Simulation summary

* gaseous CF3CH=CF2⁻, doublet, anion of: 1,1,3,3,3-pentafluoropropene: ωB97X-D3(BJ) zero-point energy 1.039 eV
* MgCl2 (10-14) surface, reaction MgI2* → Mg vacancy + MgI2(g) at a top Mg atom (originally bonded to 5 Cl), 1.56 nm² supercell: r2SCAN+rVV10 (remark: not checked against measurements) desorption energy of the etch product 2.94 eV
* the gas-phase dissociation SnMe3(OSiH3) → SnMe2(OSiH3) + CH3: ωB97M-V//ωB97X-D3(BJ) (remark: not checked against measurements) bond dissociation energy at 0 K 2.96 eV
* strontium- and titanium-codoped wurtzite AlN, with 25% and 25% of cation sites occupied, respectively, unstressed single-domain crystal, disorder represented by a single Al24Sr12Ti12N48 quasirandom cell: r2SCAN+rVV10 (remark: this method missed its lab check) piezoelectric constant d33 11.9 pm/V, piezoelectric constant d31 -4.3 pm/V, piezoelectric constant d15 -4.1 pm/V, piezoelectric constant d33,f of a clamped film (along c) 7.65 pm/V
* the aqueous conversion of [ReO3F(H2O)2] (distorted octahedral, singlet) to [ReO3F(H2O)] (trigonal bipyramidal, singlet), balanced by liquid water: ωB97M-V/SMD//B3LYP-D4 with no outer waters (remark: not checked against measurements) standard Gibbs energy change at 25 °C 7.5 kJ/mol
* clean Si(100)-p(2×2) with buckled dimers, Al atom (in C4H10AlO; bonded to O and C, and to Si of the surface) of reacted AlMe2(OiPr) (split into C4H10AlO (on Si) and CH3 (on Si)), adsorbate coverage of 0.85 per nm²: HSE06 ΔSCF on r2SCAN+rVV10 geometries (remark: not checked against measurements; other products may be lower) core-level Al 2p3/2 binding-energy shift (relative to Al bonded to O and 2 C in gaseous AlMe2(OiPr)) -0.13 eV
* gas-phase reaction AlH2(hfac) → Al(hfac) + H2, hfac: hexafluoroacetylacetonate: r2SCAN-D4//ωB97M-V (remark: the same calculation in ωB97M-V missed its lab check on main-group barriers; the program warned about an electronic state) activation enthalpy at 298 K (one step) 299.4 kJ/mol
* amorphous SiO2 surface with an OH density of 4.1 nm⁻², reaction O-[C4H12NSi]* + Zr(NMe2)4 → O-Zr(NMe2)3* + [C4H12NSi]NMe2 (Zr(NMe2)4 = tetrakis(dimethylamido)zirconium) at a full inhibitor layer of bis(dimethylamino)dimethylsilane (bound by SiMe2(NMe2)2 + H* → SiC4H12N* + C2H7N; 2.1 per nm²), less one molecule per cell,, A = 1.45 nm², P = 10 Pa: transition-state theory on r2SCAN+rVV10 (remark: not checked against measurements; one patch of a glass that a learned potential made; the reference layer relaxed to a lower form; the slab has a lower form; with estimated vibrations) log10 of the net rate per site in s⁻¹, ignoring competing reactions (150 °C) -12.8, log10 of the net rate per site in s⁻¹, ignoring competing reactions (250 °C) -11.4, log10 of the net rate per site in s⁻¹, ignoring competing reactions (350 °C) -10.4
* halite-type Zn0.67Mg0.33O with beryllium replacing 16.7% of the host cations, fully relaxed Zn24Mg16Be8O48 supercell, one special quasi-random structure: LDA (remark: not checked against measurements) lattice constant a 4.165 Å
* bare Co(0001), MoOF4 adsorbed, 0.84 nm² cell: transition-state theory on r2SCAN+rVV10 (remark: the adsorbed molecule has a nearly broken bond) Arrhenius activation energy of molecular desorption (250 °C) 1.75 eV, log10 of the prefactor of molecular desorption in s⁻¹ (250 °C) 17.1, log10 of the rate constant of molecular desorption in s⁻¹ (150 °C) -3.7, log10 of the rate constant of molecular desorption in s⁻¹ (250 °C) 0.3, log10 of the rate constant of molecular desorption in s⁻¹ (350 °C) 3.0, log10 of the rate constant of molecular desorption in s⁻¹ (450 °C) 4.9
* MoSi2 (space group I4/mmm), C11b structure, in tension along [110], other stresses relaxed: r2SCAN (remark: this method missed its lab check; in r2SCAN an instability sets in before the peak) ideal tensile strength (first peak of the true stress) 40.4 GPa, ratio of the ideal strength to the Young's modulus 0.090
* surface reaction CH3CH(CH3)CH3_ads → CH3CH(CH2)CH3_ads + H_ads on Al3Sc(111), Al/Sc termination: harmonic transition-state theory on RPBE//rev-vdW-DF2 log10 of the backward rate constant in s⁻¹ (300 °C, per site at unit coverages) 4.1, log10 of the reaction probability per collision from the gas (300 °C) -17.9
* dissociation of adsorbed SiCl3N(CH3)2 into adsorbed N(CH3)2 and SiCl3 on the Si-terminated CoSi2(111) surface: harmonic transition-state theory on rev-vdW-DF2 (remark: this method missed its lab check on barriers; only an estimate, as no saddle converged) log10 of the forward rate constant in s⁻¹ (200 °C) -0.7, log10 of the forward rate constant in s⁻¹ (300 °C) 1.4, log10 of the forward rate constant in s⁻¹ (400 °C) 2.9, log10 of the backward rate constant in s⁻¹ (300 °C, per site at unit coverages) -4.7, log10 of the reaction probability per collision from the gas (300 °C) -11.1
* H loss from cyclic C(CHCH)CHCHCHCH* to cyclic C(CHC)CHCHCHCH* and adsorbed H on Al-terminated RuAl(100): rev-vdW-DF2 (remark: not checked against measurements) reaction energy (each species adsorbed separately) 0.78 eV
* Ru(0001) (bare) versus SiOCH, represented by methylated amorphous SiO2 with 2.8 Si–CH3 and 1.4 OH per nm², initial uptake of (1,3-cyclohexadiene)(p-cymene)ruthenium after the inhibitor acetic acid (100 Pa; a layer with a one-molecule gap in each cell wherever it stays, which leaves SiOCH with none), precursor partial pressure 10 Pa: transition-state theory on optB88-vdW//r2SCAN+rVV10 (no better than guessing on published processes) (remark: r2SCAN+rVV10 missed its lab check on sticking probabilities; first steps on ideal surfaces, not a film's selectivity; one patch of a glass that a learned potential made; the limits are for a further step that takes 1 s or no time; the slab may have a lower form; this approach missed its lab check on selectivity; uptake on Ru(0001) is rough; uptake on SiOCH may be too low) lower limit of log10 of the uptake rate on Ru(0001) over that on SiOCH (150 °C) -12.9, lower limit of log10 of the uptake rate on Ru(0001) over that on SiOCH (250 °C) -10.3, lower limit of log10 of the uptake rate on Ru(0001) over that on SiOCH (350 °C) -8.6, upper limit of log10 of the uptake rate on Ru(0001) over that on SiOCH (150 °C) -7.2, upper limit of log10 of the uptake rate on Ru(0001) over that on SiOCH (250 °C) -3.3, upper limit of log10 of the uptake rate on Ru(0001) over that on SiOCH (350 °C) -0.5
* H3PO4-induced Si-Br cleavage in Si(SiH3)3-Br (halogen-etched Si cluster model, aqueous), 3 extra explicit H2O, [etchant] = 1 M, associative pathway: LC-ωPBE-D3(BJ)/SMD//B3LYP-D4 (remark: this method missed its lab check; no saddle was found, so a constrained structure stands in for it) Gibbs energy of the second transition state relative to the separated reactants (Si-Br breaks, 25 °C) 53.5 kJ/mol